Simulation summary

| formula | space group | functional | magnetic moment [μB/atom] | experiment |
|---|---|---|---|---|
| CaCu5-type LaCo5 | P6/mmm | DFT (LDA) | 1.19 | saturation moment per atom 1.18 μB (CaCu5 type) |